(1 0 0)-oriented BaMgS2 surface (Pnma), 7.1 Å thick layer by r2SCAN+SOC → calculated E_g 1.98 eV
Bi3InTe6 (Cmc21), (010) surface, 7.6 Å film by r2SCAN meta-GGA → electron affinity (EA) 4.33 eV
(1 0 0)-oriented MgSc2Au2 surface (P4/mbm), 19.1 Å thick layer by BLYP (remark: doubtful: it includes the strain energy of another functional's geometry) → surface energy per unit area 1.27 J/m2
(11-20)-oriented LaYO2 surface (R-3m), 13.4 Å thick layer by r2SCAN+D3(BJ)-ATM → E_vac − E_F 2.31 eV
Mo4Pt3Ag (Cmm2), neutral interstitial N atom, 32-atom host supercell, chemical potentials taken from the elemental phases by DFT-LDA (remark: doubtful: it includes the strain energy of another functional's geometry) → energy of formation -1.14 eV
ordered Hg0.6Zn0.4Se (Cm), neutral Hg antisite on the Se site (site 4 of 5), 30 atoms/cell by HSE06 hybrid DFT → calculated maximum gap around the Fermi energy 0.349 eV, calculated gap between the highest occupied and lowest unoccupied levels 0.342 eV
TaN (I41md) by optPBE-vdW (remark: doubtful: the k-points may have missed a band edge, or a crossing of bands) → calculated maximum gap around the Fermi energy 0.657 eV, calculated gap between the highest occupied and lowest unoccupied levels 0.657 eV [measured: TaN (ε, hexagonal B35): band gap = 0 eV (a metal, no gap)]
SiGe (R3), neutral Ge-on-Si antisite (next to 2 Ge and 2 Si), 32-atom cell by GGA-PBEsol → density of states within about 0.4 eV of the Fermi energy 0.197 states/eV per atom
MoPd12Sn3 (P4/mmm) by r2SCAN meta-GGA → density of states within about 0.4 eV of the Fermi energy 0.418 states/eV per atom, degree of spin polarisation around E_F 28.42 %, maximum local spin moment 1.140 μ_B
SrYIr4 (F-43m), Ba substituting for Sr, 1 out of 4 by SevenNet-l3i5 (machine-learned potential) → ΔE_sub 1.00 eV
Hf4Ti2CN5 (P1), neutral C antisite on the N site (site 3 of 5), 24-atom host supercell, chemical potentials taken from the elemental phases by r2SCAN meta-GGA → energy of formation 1.27 eV
AgGa2Se4 (P-42m), Cd substituting for Ag, 1 out of 4 by r2SCAN meta-GGA → ΔE_sub -1.42 eV
ZrZn3 (Pm-3m) by HSEsol → density of states within about 0.4 eV of the Fermi energy 0.518 states/eV per atom
(0 1 0)-oriented Cu2In2Sb surface (C2/m), 11.5 Å thick layer by BEEF-vdW (remark: doubtful: it includes the strain energy of another functional's geometry) → surface energy per unit area 0.64 J/m2
Nb2GaC MAX phase, Hf substituting for Nb, 1 out of 16 by rev-vdW-DF2 → density of states within about 0.4 eV of the Fermi energy 0.405 states/eV per atom
Ni6Cu3Sn2Sb (P-3m1) by r2SCAN+rVV10 → heat of formation -0.11 eV per atom
ordered Ga0.25Al0.75As0.5P0.5 (Pm), neutral P antisite on the Al site (site 3 of 3), 32-atom host supercell, chemical potentials taken from the elemental phases by r2SCAN meta-GGA → energy of formation 3.47 eV
(1 1 0)-oriented TlCuHfS3 surface (Cmcm), 10.6 Å thick layer by PET-OMAD-S (machine-learned potential) → surface energy per unit area 0.55 J/m2
Mg2MnCl6, neutral Mg-on-Cl antisite (next to 2 Mg and 1 Mn) in a sheet, 27-atom cell by HSE06 hybrid DFT (remark: doubtful) → E_vac − E_VBM 4.39 eV
Pt3Ni, (100) thin film, film thickness ~8 Å by HSE06 hybrid DFT (remark: doubtful) → E_vac − E_F 5.24 eV
rock-salt MnN (Fm-3m) by GGA-PBEsol → total spin magnetic moment of the cell 42.19 μ_B, maximum local spin moment 2.409 μ_B [measured: MnN (θ, tetragonally distorted rocksalt, I4/mmm): ordered moment = 3.3 μB (for Mn, 298 K, neutron powder diffraction)]
ordered InP0.5As0.375Sb0.125 (Cm) by HSE06 hybrid DFT → calculated maximum gap around the Fermi energy 0.316 eV, calculated gap between the highest occupied and lowest unoccupied levels 0.316 eV
Sr2ScIr4Ge3 (P-4m2), Al substituting for Ge (4-fold site), 1 in 12 by SOGGA → ΔE_sub -0.14 eV
Cd4HgZnS6 (P3m1), neutral vacant Cd site (site 4 of 4), 36 atoms/cell by r2SCAN meta-GGA (remark: doubtful: the moment doesn't fit the electron count, so bands are partly filled on this k-mesh) → total spin magnetic moment of the cell 0.873 μ_B, maximum local spin moment 0.135 μ_B
Fe2Al (P-3m1) by MACE-MPA-0 (machine-learned potential) → polycrystalline shear modulus in the Voigt-Reuss-Hill approximation 75.66 GPa, VRH Young's modulus 198.8 GPa, elastic constant C11 301.4 GPa, elastic constant C12 135.6 GPa, elastic constant C13 100.1 GPa, elastic constant C33 328.7 GPa
(1 1 0)-oriented MnSn4Te5 surface (I4), 13.8 Å thick layer by r2SCAN+rVV10 (remark: not the ground state) → E_vac − E_VBM 4.44 eV
RbKTlFeO4 (I-4) by N12 (remark: not the ground state) → elastic constant C44 23.34 GPa, highest Γ-point phonon frequency of the simulation cell 571.3 1/cm, maximum local spin moment 3.625 μ_B, Poisson's ratio ν_H in the Hill approximation 0.364, v_L (polycrystal) 3.469 km/s, polycrystalline transverse sound velocity 1.604 km/s
CdSnSb2, (110) film, about 14 Å thick, with Bi for the outermost Sb by HSEsol → calculated lowest direct bandgap 0.896 eV
La6In2NO (Fm-3m) by DFT-LDA → density of states within about 0.4 eV of the Fermi energy 0.611 states/eV per atom
CaSO4 (I41/a) by r2SCAN meta-GGA → calculated maximum gap around the Fermi energy 6.840 eV, calculated gap between the highest occupied and lowest unoccupied levels 6.840 eV
LaYZn2In2 (P-3m1) by PET-MAD-S 1.6 (machine-learned potential) → elastic constant C44 45.72 GPa, Poisson's ratio ν_H in the Hill approximation 0.229, v_L (polycrystal) 4.262 km/s, polycrystalline transverse sound velocity 2.528 km/s, elastic Debye temperature θ_D 288.9 K
YMoN3 (Pmc21) by DFT-LDA → directionally averaged hole effective mass (harmonic mean) 1.147 m_0